First-principles data

With BLYP, we obtain for cadmium(II) telluride (P42/mnm) (sheared by +1.12% between the [001] and [110] axes) a CBM effective mass of 0.07 m0. As measured, unstrained CdTe (zincblende, F-43m) has an electron mass of 0.1 m_e (300 K).
With rev-vdW-DF2, we obtain for beryllium dibromide (Ibam) a CBM effective mass of 0.33 m0.
Calculations on CsRb3P2Br10 (Pmm2) (1 GPa) with DFT-HSE06 (remark: doubtful) yield a CBM effective mass of 0.57 m0.
Calculations on gallium antimonate (C2/m) with OFR2 yield a CBM effective mass of 0.23 m0.